| Compound | Symmetry | System | Method | Remark | Defect–defect interaction energy (negative if attractive) [eV] |
|---|---|---|---|---|---|
| trigonal Cd₉Se₃Te₅S | P3, No. 143 | long dopant–dopant distance | DFT-LDA | doubtful: it includes the strain energy of another functional's geometry | -0.036 |
| trigonal intermetallic Cu₂Ru₁₀Ir₁₅Co₉ | P31m, No. 157 | middle pair | r2SCAN+rVV10 | doubtful: it includes the strain energy of another functional's geometry | 0.007 |
| triclinic scandium tungsten silicide Sc₆WSi₇ | P-1, No. 2 | closely spaced impurity pair | DFT (PBEsol) | - | -0.158 |
| triclinic K₂Cu₄Nb₂TeSe₇ | P1, No. 1 | middle pair | DFT (PBEsol) | - | -0.033 |
| monoclinic Ta₂Nb₅MoAsP₇ | Cm, No. 8 | closely spaced impurity pair | r2SCAN meta-GGA | - | 0.046 |
| Zn25Cd2 | C2/m | close pair | r2SCAN+D3(BJ)+SOC | doubtful: it includes the strain energy of another functional's geometry | 0.016 |
| rhombohedral titanium aluminum sulfide Ti₈AlS₉ | R3m, No. 160 | long dopant–dopant distance | DFT (PBEsol) | doubtful: the cell, or its vacuum, may be too small for this result | -0.025 |
| orthorhombic K₈BC₇ | C222, No. 21 | closely spaced impurity pair | CHGNet 0.3.0 (machine-learned potential) | - | -0.959 |
| tetragonal nickel silver zinc antimonide Ni₁₀Ag₂ZnSb₃ | P4mm, No. 99 | middle pair | BEEF-vdW | doubtful: it includes the strain energy of another functional's geometry | -0.918 |
| monoclinic In₂CdGa₅Se₆S₂ | Cm, No. 8 | long dopant–dopant distance | vdW-DF-cx | doubtful: it includes the strain energy of another functional's geometry | 0.201 |
| orthorhombic tantalum molybdenum silicide Ta₇MoSi₄ | Imma, No. 74 | long dopant–dopant distance | PET-MAD-S 1.6 (machine-learned potential) | - | -0.006 |
| monoclinic Ga₂Al₁₀SiAs₅Sb₆ | Cm, No. 8 | closely spaced impurity pair | r2SCAN meta-GGA | doubtful: the reference from which the result counts may be unsound | -0.046 |
| Ba2Ga4PSe7 | P1 | middle pair | MACE-MPA-0 (machine-learned potential) | - | -0.011 |
| triclinic Y₃Sc₂AlPN₅ | P1, No. 1 | closely spaced impurity pair | DFT (PBEsol) | doubtful | -1.047 |
| monoclinic intermetallic Ca₂Rh₂In₇Sn | Cm, No. 8 | long dopant–dopant distance | DFT (PBEsol) | doubtful: the cell, or its vacuum, may be too small for this result | 0.093 |
| monoclinic Zr₃Ti₅PN₇ | C2, No. 5 | long dopant–dopant distance | r2SCAN+rVV10 | doubtful: the reference from which the result counts may be unsound | -0.418 |
| triclinic Mg₂Ag₄Ga₂OF₁₃ | P1, No. 1 | closely spaced impurity pair | DFT (PBEsol) | doubtful: the reference from which the result counts may be unsound | 0.304 |
| monoclinic Hf₁₅B₃C₂N₁₀ | C2/m, No. 12 | closely spaced impurity pair | r2SCAN+SOC | doubtful: it includes the strain energy of another functional's geometry | 0.079 |
| monoclinic yttrium nickel palladium phosphide Y₂NiPd₇P₄ | C2/m, No. 12 | long dopant–dopant distance | r2SCAN+SOC | doubtful: it includes the strain energy of another functional's geometry | -0.076 |
| monoclinic Mg₆PSe₅ | Cm, No. 8 | closely spaced impurity pair | HSE12 | doubtful: it includes the strain energy of another functional's geometry | -2.098 |
| triclinic Zn₁₁CdS₂Se₁₀ | P1, No. 1 | closely spaced impurity pair | HISS | doubtful: it includes the strain energy of another functional's geometry | -0.042 |
| triclinic Ga₄B₄P₅TeSb₂ | P1, No. 1 | long dopant–dopant distance | SevenNet-l3i5 (machine-learned potential) | doubtful: it relaxed to a cell whose proportions differ from the given one's by over 8% | -0.002 |
| rhombohedral zinc silver titanium oxide Zn₆AgTi₇O₂₁ | R3, No. 146 | long dopant–dopant distance | MACE-MPA-0+D3(BJ) (machine-learned potential) | - | 0.204 |
| triclinic Hf₇Nb₁₂Mo₂W₇C₂₁ | P1, No. 1 | middle pair | rev-vdW-DF2 | doubtful: it includes the strain energy of another functional's geometry | 0.939 |
| monoclinic Ga₂Al₄P₅Se | Cm, No. 8 | long dopant–dopant distance | HSE06 hybrid DFT | doubtful: it includes the strain energy of another functional's geometry | 0.157 |
| orthorhombic intermetallic CaLa₁₃Zr₂ | Amm2, No. 38 | middle pair | HSEsol | doubtful: it includes the strain energy of another functional's geometry | -0.102 |
| BeAl6P2As5 | C2 | far pair | GFN1-xTB (tight binding) | doubtful: it includes the strain energy of another functional's geometry | -0.016 |
| Ge7SbSi16 | C2/m | close pair | PET-OMat-S (machine-learned potential) | - | 0.380 |
| triclinic ZnTa₂SO₅ | P1, No. 1 | middle pair | r2SCAN meta-GGA | doubtful: the reference from which the result counts may be unsound | 0.162 |
| Be7FeCu8 | Fd-3m | far pair | PET-OMat-S (machine-learned potential) | - | 0.133 |
| monoclinic scandium tantalum niobium carbide ScTa₅Nb₁₀C₈ | Pm, No. 6 | closely spaced impurity pair | r2SCAN+SOC | doubtful: it includes the strain energy of another functional's geometry | 0.122 |
| triclinic zirconium tungsten boride ZrW₆B₇ | P-1, No. 2 | closely spaced impurity pair | PET-OMAD-S (machine-learned potential) | - | 0.089 |